{"formula": "UBiTe", "sg": "P4/nmm", "case": "(100) surface, 6.5 Å film", "xc": "HSE06", "remark": "doubtful: it includes the strain energy of another functional's geometry", "surface formation energy [J/m2]": 0.8}
{"formula": "Ta4Mo3", "sg": "R-3m", "xc": "PBEsol", "lowest optical phonon frequency at Γ (imaginary shown as negative) [cm^-1]": 121.7}
{"formula": "Ca4Al6O13", "sg": "I-43m", "case": "Hg substituting for Al, 1 in 12", "xc": "LC-ωPBE", "net spin magnetic moment per cell [μ_B]": 1, "largest atomic spin magnetic moment [μ_B]": 0.180}
{"formula": "ScNi3B2", "sg": "Imma", "case": "neutral antisite nickel on the scandium sublattice, 36-atom cell, from the pure elements", "xc": "MACE-MPA-0 (machine-learned potential)", "formation energy E_f [eV]": 1.9}
{"formula": "Sn4Hg2Se2STe3", "sg": "Pm", "xc": "PBE0-1/3", "onset energy of strong light absorption (abs. coeff. 10/μm) [eV]": 2.263, "reflectance at 589 nm [%]": 43.90, "refractive index at a wavelength of 589 nm": 4.925, "optical extinction coefficient at a wavelength of 589 nm": 0.082, "refractive index at a wavelength of 193 nm": 1.187, "optical extinction coefficient at a wavelength of 193 nm": 2.067}
{"formula": "RuGaF6", "sg": "R-3", "case": "neutral copper in an interstitial position, 32-atom cell", "xc": "PBEsol", "net spin magnetic moment per cell [μ_B]": 3, "largest atomic spin magnetic moment [μ_B]": 0.512}
{"formula": "Co2Ag2Cu", "sg": "R3m", "xc": "SevenNet-l3i5 (machine-learned potential)", "arithmetic mean of the Voigt and Reuss shear moduli [GPa]": 48.06, "Hill Young's modulus EH [GPa]": 130.0, "C11 [GPa]": 241.2, "C12 [GPa]": 123.0, "C13 [GPa]": 85.59, "C33 [GPa]": 251.0}
{"formula": "ordered W0.5Mo0.5Ge2", "sg": "P4/mmm", "xc": "PBEsol", "ΔHf [eV per atom]": -0.1}
{"formula": "Ti3TaNb", "case": "thin (110)-oriented layer, about 10 Å thick (on the ordered crystal's own axes)", "xc": "PBEsol", "density of states within about 0.2 eV of the Fermi energy [states/eV per atom]": 1.619}
{"formula": "NbCl2BrI", "sg": "Immm", "case": "neutral Br vacancy, 30-atom cell", "xc": "rVV10", "remark": "doubtful", "calculated widest DOS gap near the Fermi level EF [eV]": 0.457}
{"formula": "ordered CuBSTe0.5Se0.5", "sg": "C2", "xc": "r²SCAN+D3(BJ)", "remark": "doubtful: it includes the strain energy of another functional's geometry", "ΔH_mix relative to CuBSSe (I212121) and CuBSTe (I212121) [meV atom⁻¹]": 9.558}
{"formula": "KRuTeO6", "sg": "P312", "case": "(11-20) surface, 10.4 Å film", "xc": "HSE06", "remark": "not the ground state", "surface formation energy [J/m2]": 0.5}